{"compound": "Ir4Co5", "space_group": "I4/mmm", "system": "(110) surface, 11.0 Å film", "method": "HSE06", "density of states within about 0.2 eV of the Fermi energy [states/eV per atom]": 0.452, "spin polarization around the Fermi energy [%]": 3.75, "largest single-site spin moment (m_max) [μB]": 2.197}
{"compound": "tetragonal intermetallic TiRh2Al3", "space_group": "P4/mmm, tetragonal", "system": "(110) face, slab thickness = 6.2 Å", "method": "HSE06", "density of states within about 0.2 eV of the Fermi energy [states/eV per atom]": 0.672}
{"compound": "LaAg2Zn", "space_group": "R-3m", "system": "(11-20) surface, 4.6 Å film", "method": "PBEsol", "density of states within about 0.2 eV of the Fermi energy [states/eV per atom]": 0.972}
{"compound": "hexagonal intermetallic YCoGa", "space_group": "P-62m, hexagonal", "system": "(10-10) face, slab thickness = 17.9 Å", "method": "r2SCAN", "density of states within about 0.2 eV of the Fermi energy [states/eV per atom]": 0.784}
{"compound": "tetragonal intermetallic Nb2VAu2", "space_group": "I4/mmm, tetragonal", "system": "(001) face, slab thickness = 15.2 Å", "method": "r2SCAN", "density of states within about 0.2 eV of the Fermi energy [states/eV per atom]": 0.782}
{"compound": "trigonal barium lanthanum nickel arsenide (BaLaNi2As2)", "space_group": "P-3m1, trigonal", "method": "LDA", "density of states within about 0.2 eV of the Fermi energy [states/eV per atom]": 0.482}
{"compound": "LaY4Al5", "space_group": "P4/mmm", "system": "(110) surface, 10.2 Å film", "method": "HSE03+SOC", "density of states within about 0.2 eV of the Fermi energy [states/eV per atom]": 0.417}
{"compound": "trigonal vanadium tin selenide (VSn2Se6)", "space_group": "P-31m, trigonal", "system": "2D sheet, 1L", "method": "r²SCAN+D3(BJ)", "remark": "doubtful: the cells may differ in a second way, such as a distortion that only some of them made, so their differences needn't come from the stated change", "density of states within about 0.2 eV of the Fermi energy [states/eV per atom]": 0.337}
{"compound": "hexagonal Pd2AsTe", "space_group": "P-6m2, hexagonal", "system": "(11-20) face, slab thickness = 4.0 Å", "method": "optB86b-vdW", "remark": "doubtful", "density of states within about 0.2 eV of the Fermi energy [states/eV per atom]": 0.759}
{"compound": "Ni5GeAs2", "system": "(001) surface slab, ~11 Å thick, indexed on the ordered crystal's axes, outermost As replaced by Sb", "method": "HSE12s+SOC", "density of states within about 0.2 eV of the Fermi energy [states/eV per atom]": 0.336}
{"compound": "tetragonal yttrium zirconium arsenide (Y2ZrAs3)", "space_group": "I4/mmm, tetragonal", "system": "(110) face, slab thickness = 11.2 Å", "method": "HISS", "density of states within about 0.2 eV of the Fermi energy [states/eV per atom]": 0.237}
{"compound": "orthorhombic intermetallic CaRhSn2", "space_group": "Cmcm, orthorhombic", "system": "(001) face, slab thickness = 11.2 Å", "method": "PBEsol", "density of states within about 0.2 eV of the Fermi energy [states/eV per atom]": 0.509}
{"compound": "tetragonal intermetallic BaZnIn3", "space_group": "I4mm, tetragonal", "method": "PBEsol+D3(BJ)", "density of states within about 0.2 eV of the Fermi energy [states/eV per atom]": 0.371}
{"compound": "fcc Pd", "system": "(311) face, slab thickness = 10.5 Å", "method": "r2SCAN", "density of states within about 0.2 eV of the Fermi energy [states/eV per atom]": 2.044}
{"compound": "Hf5RhSb2", "space_group": "I4/mcm", "system": "(101) surface, 12.2 Å film", "method": "GAM", "density of states within about 0.2 eV of the Fermi energy [states/eV per atom]": 1.038}
{"compound": "WNi2", "space_group": "P6/mmm", "system": "(10-10) surface, 3.5 Å film", "method": "BEEF-vdW", "density of states within about 0.2 eV of the Fermi energy [states/eV per atom]": 1.311, "spin polarization around the Fermi energy [%]": -35.47, "largest single-site spin moment (m_max) [μB]": 0.625}
{"compound": "PtZn3", "system": "(100) film, about 8 Å thick", "method": "rev-vdW-DF2", "remark": "doubtful", "density of states within about 0.2 eV of the Fermi energy [states/eV per atom]": 0.252}
{"compound": "Ni3AuSn6", "space_group": "R-3m", "system": "(11-20) surface, 6.4 Å film", "method": "HSE06", "density of states within about 0.2 eV of the Fermi energy [states/eV per atom]": 0.443}
{"compound": "tetragonal calcium cobalt silicide (CaCo2Si2)", "space_group": "I4/mmm, tetragonal", "method": "HSE06", "density of states within about 0.2 eV of the Fermi energy [states/eV per atom]": 0.237}
{"compound": "trigonal intermetallic Pd2AuAgSn4", "space_group": "P-3m1, trigonal", "system": "(10-10) face, slab thickness = 10.8 Å", "method": "PBEsol", "density of states within about 0.2 eV of the Fermi energy [states/eV per atom]": 0.475}
{"compound": "AuSb2S2", "space_group": "P21/m", "system": "sheet, 1 layer", "method": "r²SCAN+SOC", "remark": "doubtful: the k-mesh, or the interpolation on it, may be too coarse", "density of states within about 0.2 eV of the Fermi energy [states/eV per atom]": 0.210}
{"compound": "Mn2Fe5Co", "space_group": "I4mm", "method": "r2SCAN", "density of states within about 0.2 eV of the Fermi energy [states/eV per atom]": 0.831, "spin polarization around the Fermi energy [%]": -69.04, "largest single-site spin moment (m_max) [μB]": 3.431}
{"compound": "VRh", "space_group": "Cmmm", "system": "(100) surface, 8.6 Å film", "method": "HISS", "density of states within about 0.2 eV of the Fermi energy [states/eV per atom]": 0.653}
{"compound": "orthorhombic intermetallic NbW", "space_group": "Cmmm, orthorhombic", "method": "LDA+SOC", "density of states within about 0.2 eV of the Fermi energy [states/eV per atom]": 0.608, "Fermi-surface average of v_F [10⁵ m/s]": 7.539}
{"compound": "Mg3Au2Zn", "space_group": "P4/mmm", "system": "(110) surface, 11.7 Å film", "method": "r2SCAN", "density of states within about 0.2 eV of the Fermi energy [states/eV per atom]": 0.309}
{"compound": "hexagonal InV4C2Sb", "space_group": "P-6m2, hexagonal", "method": "PBEsol", "density of states within about 0.2 eV of the Fermi energy [states/eV per atom]": 0.768, "G_VRH [GPa]": 77.45, "E_VRH [GPa]": 197.4, "elastic stiffness c11 [GPa]": 227.6, "elastic stiffness c12 [GPa]": 62.48, "elastic stiffness c13 [GPa]": 123.2}
{"compound": "orthorhombic zirconium iridium silicide (ZrIr2Si)", "space_group": "Cmcm, orthorhombic", "system": "(001) face, slab thickness = 10.3 Å", "method": "r2SCAN", "density of states within about 0.2 eV of the Fermi energy [states/eV per atom]": 0.594}
{"compound": "tetragonal NpAsTe", "space_group": "P4/nmm, tetragonal", "method": "LDA+SOC", "density of states within about 0.2 eV of the Fermi energy [states/eV per atom]": 2.182, "largest single-site spin moment (m_max) [μB]": 3.005, "maximum absolute site-resolved orbital moment m_orb [μB]": 3.409}
{"compound": "tetragonal intermetallic IrNiCu2", "space_group": "P4mm, tetragonal", "system": "(110) face, slab thickness = 7.4 Å", "method": "HSE06", "density of states within about 0.2 eV of the Fermi energy [states/eV per atom]": 0.469}
{"compound": "Zr2IrP", "space_group": "P21/m", "system": "(010) surface, 5.7 Å film", "method": "LDA", "density of states within about 0.2 eV of the Fermi energy [states/eV per atom]": 0.912}
{"compound": "tetragonal gadolinium manganese silicide (GdMn2Si2)", "space_group": "I4/mmm, tetragonal", "system": "(100) face, slab thickness = 3.9 Å", "method": "HSE03", "density of states within about 0.2 eV of the Fermi energy [states/eV per atom]": 0.518, "spin polarization around the Fermi energy [%]": 33.02, "largest single-site spin moment (m_max) [μB]": 7.166}
{"compound": "tetragonal intermetallic Ti2Rh3", "space_group": "I4/mmm, tetragonal", "method": "rMS-RPBEl", "density of states within about 0.2 eV of the Fermi energy [states/eV per atom]": 0.702}